First-principles data

## bare (0001) surface of α-Al$_{2}$O$_{3}$, Cl atom (bonded to Al of the surface) of reacted Si2Cl6 (split into Cl5Si2 (on Al and O) and Cl (on Al)), surface coverage 0.73 nm⁻²
PBEsol ΔSCF on r2SCAN+rVV10 geometries results
remark: not checked against measurements; other products may be lower
Cl 2p3/2 core-level shift (CLS) from the line of Cl bound to Si in gas-phase Si$_{2}$Cl$_{6}$: -2.74 eV

## a-Si$_{3}$N$_{4}$ surface at coverages of 4.3 nm⁻² for NH$_{2}$ and 4.3 nm⁻² for NH, Cl atom (bonded to Cl; accepting an H bond from N) of intact adsorbed Cl2, surface coverage 0.86 nm⁻²
PBEsol ΔSCF on r2SCAN+rVV10 geometries results
remark: not checked against measurements; one small patch, and a learned potential made the glass; the surface is metastable, as it has a lower form; less sure, as electrons probably drifted into a level that the hole pulls down
Cl 2p3/2 core-level shift with respect to Cl bound to another Cl in gaseous Cl$_{2}$: -5.75 eV